compound  space group  case  method  result
NaAs  P212121  (100) surface, 5.9 Å film  GGA-PBEsol  mean NN distance 2.637 Å; vertical distance between the film's topmost and bottommost nuclei 4.950 Å; shortest interatomic distance d_min 2.335 Å
NaLi5P2(11-20) surface  P3m1  4.3 Å thick film  GGA-PBEsol  mean NN distance 2.468 Å; vertical distance between the film's topmost and bottommost nuclei 3.337 Å; shortest interatomic distance d_min 2.315 Å
Al2GaNP2  P3m1  (11-20) surface, 3.6 Å film  GGA-PBEsol  mean NN distance 2.072 Å; vertical distance between the film's topmost and bottommost nuclei 2.599 Å; shortest interatomic distance d_min 1.794 Å
Ni2GeSi  P21  (100) surface, 13.8 Å film  GGA-PBEsol  mean NN distance 2.339 Å; vertical distance between the film's topmost and bottommost nuclei 12.61 Å; shortest interatomic distance d_min 2.242 Å
Pb4S2SeTe(11-20) surface  R3m  11.0 Å thick film  GGA-PBE  mean NN distance 2.803 Å; vertical distance between the film's topmost and bottommost nuclei 9.303 Å; shortest interatomic distance d_min 2.624 Å
monoclinic InSe  -  freestanding sheet, layer number N = 1  r²SCAN+D3(BJ)  mean NN distance 2.650 Å; vertical distance between the top and bottom atoms 3.376 Å; a-axis length 4.036 Å; b lattice parameter 11.08 Å
RhCo  R-3m  (11-20) surface, 4.0 Å film  GGA-PBE  mean NN distance 2.438 Å; vertical distance between the film's topmost and bottommost nuclei 2.545 Å; shortest interatomic distance d_min 2.235 Å
2H-NbS2  -  freestanding sheet, 4-layer stack  PBE+D3(BJ)  mean NN distance 2.467 Å; vertical distance between the top and bottom atoms 21.11 Å; average layer-to-layer distance 5.990 Å
Sr2HfZrN4(010) surface  C2/m  6.7 Å thick film  GGA-PBEsol  mean NN distance 2.168 Å; vertical distance between the film's topmost and bottommost nuclei 5.537 Å; shortest interatomic distance d_min 2.019 Å
CoAuInBi(010) surface  Pmn2_1  14.2 Å thick film  GGA-PBEsol  mean NN distance 2.644 Å; vertical distance between the film's topmost and bottommost nuclei 14.00 Å; shortest interatomic distance d_min 2.597 Å
ZrTiC2  Pmmn  (010) surface, 9.0 Å film  GGA-PBEsol  mean NN distance 2.180 Å; vertical distance between the film's topmost and bottommost nuclei 6.827 Å; shortest interatomic distance d_min 2.098 Å
GeSe2  P-3m1  freestanding sheet, 4-layer stack  PBE+D3(BJ)  mean NN distance 2.573 Å; vertical distance between the top and bottom atoms 20.99 Å; average layer-to-layer distance 5.982 Å